Computed values

pristine surface of amorphous Al₂O₃, surface Al atom (bonded to 3 O, and to O of the adsorbate; 0.1 Å below the adsorbate-free surface's top heavy atom) beside intact adsorbed acetylacetone (enol), coverage 0.90 × 10¹⁴ cm⁻² by PBEsol ΔSCF on r2SCAN+rVV10 geometries (remark: one small patch, and a learned potential made the glass; its calibration, in a metal, may not carry over; at best metastable, as a reacted form is lower) → Al 2p3/2 BE (vs. E_vac of the adsorbate-free surface, one-point calibration to experiment) 79.40 eV